Calculated properties

formula & space group & case & functional & remark & result \\
\hline
adsorbed CH$_2$ on Ru(0001) with preadsorbed C$_2$H$_5$ at 5.9 per nm² & - & 1.02 nm² cell & r2SCAN+rVV10//rev-vdW-DF2 & the same calculation in rev-vdW-DF2 missed its lab check on clean surfaces; the layer rearranges into a higher form than its reference, and a lower one may exist & reaction energy of formation from gaseous CH$_4$ and gaseous H$_2$ 0.93 eV; change in adsorption energy relative to the clean surface (positive = weaker binding) 0.56 eV \\
the aqueous cleavage of the Hf-O bond of Hf(OH)3-OHf(OH)3 (a cluster model of HfO2) by HF & - & no further explicit waters, etchant at 1 mol/L, a path on which the metal first binds the new group & ωB97M-V/C-PCM//B3LYP-D4 & this method missed its lab check; the change with temperature is unreliable; the metal has fewer neighbors than in many solids, so may react far more easily than its film; the metal may hold too few waters; ωB97M-V's barriers on metals are below measured ones; forms with a further bridge, which can be much lower, were left out & decadic logarithm of the Eyring–Polanyi rate per bond in s⁻¹ at 80 °C with etchant at 1 mol dm⁻³ -1.0 \\
cubic diamond (carbon) & - & B$_\text{i}$, net spin 0 μB at charge +1 and 1 μB at charge 0, in a metastable form at charge +1 & r²SCAN & such energies were too low in their lab check & vertical PL energy, conduction band electron captured by the defect at q = +1 3.53 eV; vertical defect-to-conduction-band transition energy, initial charge 0 3.77 eV; vertical emission energy for radiative hole capture at charge state 0 0.59 eV; vertical photoionisation energy for hole release from charge state +1 0.83 eV \\
(101) surface of α-cristobalite SiO$_2$ with 4.9 Q³ silanols/nm² & - & band of the O-H stretch of weakly hydrogen-bonded OH bonded to Si (the lower in wavenumber of 2 such; one mode per cell) at the reacting site before the step Ge-O-H* + HfCl4 → Ge-O-HfCl3* + HCl (earlier: GeCl4 binds at O-H and loses Cl as HCl, then H2O replaces the grafted group's Cl with OH, releasing HCl (three times)), 1.6 nm² cell & r2SCAN+rVV10 & such values missed their lab check in r2SCAN+rVV10; rough for a hydrogen-bonded group & anharmonicity-corrected wavenumber (Morse model) 3496 1/cm \\
zinc-blende AlP & F-43m & B on Al's site, neutral & r2SCAN + T-matrix & not checked against measurements & minimum resonant phonon-scattering frequency, sharp or broad, from the phase shifts δ(ω) 6.6 THz \\
a shorted capacitor of polar (Pca21) Hf0.5Zr0.5O2 (111) between Ru(0001) electrodes & - & 6 cation planes thick, ordered alloy, hcp Ru strained to fit the film, abrupt single-domain model, polarization counted from cubic fluorite, with Zr in place of all the outermost cations at its top interface, polarized toward the top interface & PBEsol with a finer k-mesh on r2SCAN+rVV10 geometries & the same calculation in HSE06 missed its lab check & electron SBH at the interface on the tail side of the polarization vector 1.56 eV; electron barrier height for polarization directed toward the interface 1.81 eV; E$_F$ − E$_V$ at the interface that the polarisation points away from 2.45 eV; hole Schottky barrier height with polarization pointing toward the interface 2.20 eV \\
the reaction SiH2I2* → SiHI2* + H* on Si-terminated PtSi(011) (axes b < a < c) precovered with 15.8 Si per nm² & - & 1.58 nm² cell & rev-vdW-DF2 & this method missed its lab check on clean surfaces' barriers; the surface itself rearranges; the layer rearranges into a lower form than its reference; an adsorbed state may be short-lived; the search may have missed a lower arrangement of the layer & E$_{TS}$ − E(separately adsorbed products) 1.74 eV \\
a-CaMgSi$_2$O$_6$ & - & reaction Si-O + NH3 → Si-NH2 + H-O of one molecule with one Si-O bond, at one 1.68 Å bond picked as typical, with the attacked Si bonded to 4 O, and the leaving O to 2 Si and 1 Ca at angles of 89° and 124° to the bond & rev-vdW-DF2 on r2SCAN+rVV10 geometries & the same calculation in r2SCAN+rVV10 missed its lab check on reaction energies; a learned potential made the glass; other bonds change too; the search is unsure in glasses with a metal; includes a lasting rearrangement of the glass & ΔE$_{rxn}$ (vs. free molecule + empty glass, negative = favourable) 1.14 eV \\